Computed values

crystal  system  functional  remark  result
(2×1) O overlayer of 0.5 ML coverage on Mo(110), O in threefold hollows  one impact of a neutral 15 eV Ar atom, incident along the normal, on a line that passes 0.97 Å from Mo 0.1 Å below the top and 1.70 Å from Mo at the top, slab at 0 K, depths below the host's highest atom, negative above it  r²SCAN molecular dynamics  one trajectory, not a mean  potential energy change at 52.7 fs 5.71 eV; potential energy change at 67.5 fs 5.72 eV; potential energy change at 81 fs 6.68 eV; potential energy change at 94.1 fs 6.53 eV; potential energy change at 107 fs 6.72 eV; potential energy change at 119.9 fs 7.25 eV
bare C-type (bixbyite) In$_{2}$O$_{3}$(111)  band of the antisymmetric In-O stretch of O bonded to Hf and three In (mixed with the In-O stretch of O bonded to Hf and two In; one mode per cell) at the reacting site after the step HfCl4 → HfCl3* + Cl*, lateral cell size 1.8 nm²  DFT-PBEsol  such values missed their lab check in r2SCAN+rVV10; the product may have lower forms; less sure, as it couples to atoms that were held  ω$_{harm}$ 447 cm^-1